Task: estimate the rev-vdW-DF2 result for substitutional Bi on the Se site (Bi_Se) (site 3 of 4) in hexagonal Mo3Se8Ta [#187] (doped with 12.5% bismuth).
Answer: electronic density of states near the Fermi level (within about 0.4 eV) 0.359 states/eV per atom

Q: What does HSE06 give for URuB4 [Cmmm] (remark: doubtful: it includes the strain energy of another functional's geometry)?
A: The formation energy per atom is -0.64 eV atom⁻¹.

Task: estimate the r2SCAN result for a neutral missing H atom (V_H) in monoclinic H2KO2P [#15] (24-atom host supercell).
Answer: net spin magnetic moment per cell 1 μ_B

Task: estimate the HISS result for the (010) orthorhombic AgF8GaNi2 surface [#65] (d_slab = 10.1 Å).
Answer: calculated band gap Eg 4.39 eV

Task: estimate the r2SCAN result for substitutional Fe on the Mn site (Fe_Mn) (site 1 of 3) in monoclinic Li7Mn5O12 [#10] (1 out of 10) (remark: doubtful: the cell isn't fully relaxed).
Answer: electronic density of states near the Fermi level (within about 0.4 eV) 0.233 states/eV per atom, electron spin polarization in an energy window around EF -21.57 %, net spin magnetic moment per cell 31.26 μ_B and maximum site-projected spin moment 3.693 μ_B

Task: estimate the r²SCAN+rVV10 result for a neutral missing C atom (V_C) in hexagonal cobalt cyanamide (CoCN2) [#194] (32-atom host supercell).
Answer: electronic density of states near the Fermi level (within about 0.4 eV) 0.328 states/eV per atom

Task: estimate the PBEsol result for the (100) surface of Sc4Ru3Co [I4/mmm] (4.4 Å film).
Answer: electronic density of states near the Fermi level (within about 0.2 eV) 1.113 states/eV per atom, electron spin polarization in an energy window around EF -35.66 % and maximum site-projected spin moment 1.214 μ_B

Q: What does r2SCAN give for the (11-20) trigonal O6TaTi2 surface [#162] (d_slab = 7.4 Å)?
A: The electronic density of states near the Fermi level (within about 0.2 eV) is 0.210 states/eV per atom, the electron spin polarization in an energy window around EF is 92.93 % and the maximum site-projected spin moment is 0.735 μ_B.

Q: What does PET-OMAD-S (machine-learned potential) give for a neutral Te vacancy in PdBiTe [P213] (24-atom cell, from the pure elements)?
A: The energy of formation is 1.85 eV.

Task: estimate the HSE06 result for the (110) tetragonal Pt3Rh5 surface [#123] (d_slab = 3.8 Å).
Answer: electronic density of states near the Fermi level (within about 0.2 eV) 0.995 states/eV per atom

Q: What does PBEsol give for substitutional Mg on the In site (Mg_In) (10-fold site) in tetragonal In5Rh [#140] (1 out of 20)?
A: The electronic density of states near the Fermi level (within about 0.4 eV) is 0.426 states/eV per atom.

Task: estimate the HSE06 result for substitutional Ge on the Ga site (Ge_Ga) (site 2 of 2) in rhombohedral Al3BGa2N6 [#146] (1 out of 8) (remark: doubtful: it includes the strain energy of another functional's geometry).
Answer: substitution energy 3.57 eV

Task: estimate the GFN1-xTB (tight binding) result for substitutional W on the Mo site (W_Mo) (next to 5 Se and 1 Te) in triclinic Mo3NbSe7Te [#1] (1 out of 6).
Answer: electronic density of states near the Fermi level (within about 0.4 eV) 0.366 states/eV per atom

Task: estimate the vdW-DF2 result for hexagonal NP2W3 [#190].
Answer: electronic density of states near the Fermi level (within about 0.4 eV) 0.495 states/eV per atom

Task: estimate the PBEsol result for a neutral missing Rh atom (V_Rh) in orthorhombic Al3Hf2NiRh2Ti [#38] (supercell size: 27 atoms, reference: pure elements).
Answer: energy of formation 3.11 eV

Task: estimate the PBEsol result for rhombohedral Al5In3Pt6Si [#146].
Answer: bulk modulus K 155 GPa

Q: What does r²SCAN+D3(BJ) give for a two-dimensional structure of rhombohedral indium(II) sulfide (InS) [#166] (4-layer)?
A: The electron band mass is 0.21 mₑ.

Q: What does HSE06 give for orthorhombic Hg7MnS8 [#42] (near configuration)?
A: The calculated maximum gap around the Fermi energy is 0.517 eV, the calculated HOMO-LUMO gap is 0.517 eV, the net spin magnetic moment per cell is 10 μ_B and the maximum site-projected spin moment is 4.447 μ_B.

Q: What does optB88-vdW give for AlGa3PAs2Sb [P1]?
A: The average volume per atom is 24.8 Å³/atom.

Task: estimate the r2SCAN result for tetragonal CrMn2Ni [#123] (remark: doubtful).
Answer: electronic density of states near the Fermi level (within about 0.2 eV) 0.679 states/eV per atom, mean carrier speed at the Fermi energy 2.848 10⁵ m/s, electron spin polarization in an energy window around EF -3.35 % and maximum site-projected spin moment 3.293 μ_B

Q: What does PBEsol+DMFT give for a neutral missing Mn atom (V_Mn) (site 2 of 2) in triclinic Bi2MnTe4 [#2] (28-atom host supercell) (remark: not the ground state)?
A: The largest screened d-shell local moment in the paramagnetic phase is 4.734 μ_B and the largest equal-time local magnetic moment of any d shell is 4.764 μ_B.

Q: What does HSE06 give for monoclinic Ag2BiO3 [#7]?
A: The formation energy per atom is -0.48 eV atom⁻¹.

Q: What does HSE12s give for the (010) surface of ScHfAu4 [C2/m] (8.8 Å film)?
A: The calculated band gap Eg is 0.00 eV.

Q: What does HSE06 give for monoclinic AlGa2Ni [#11]?
A: The electronic density of states near the Fermi level (within about 0.4 eV) is 0.207 states/eV per atom.

Task: estimate the HSE06 result for a neutral Pd vacancy (4-fold site) in PdAgO2 [P2/m] (24-atom cell).
Answer: calculated maximum gap around the Fermi energy 1.045 eV and calculated HOMO-LUMO gap 0.033 eV

Q: What does HSE06 give for the (010) monoclinic Cl2K surface [#12] (d_slab = 8.6 Å)?
A: The IP is 6.81 eV.

Q: What does r2SCAN give for tetragonal La2Ni3P4 [#115]?
A: The electronic density of states near the Fermi level (within about 0.4 eV) is 0.387 states/eV per atom.

Q: What does HSE06 give for the (100) tetragonal As2O2Sr2Zn3 surface [#139] (d_slab = 4.1 Å)?
A: The surface energy per unit area is 0.81 J m⁻².

Task: estimate the HSE06 result for Ce on a lattice site (Ce_W) in body-centered cubic wolfram (1 out of 32).
Answer: electronic density of states near the Fermi level (within about 0.4 eV) 0.329 states/eV per atom

Task: estimate the HSE06 result for the (100) tetragonal Ag2BGaO4 surface [#82] (d_slab = 9.7 Å).
Answer: E_vac − E_CBM 3.75 eV

Q: What does SCAN give for substitutional Pb on the Cu site (Pb_Cu) (site 1 of 2) in kesterite CZGeS [#82] (1 out of 8) (remark: doubtful: it includes the strain energy of another functional's geometry)?
A: The substitution energy is 2.49 eV.

Q: What does LDA give for the (11-20) yttrium hypocarbide electride surface (d_slab = 7.1 Å)?
A: The electronic density of states near the Fermi level (within about 0.2 eV) is 0.930 states/eV per atom.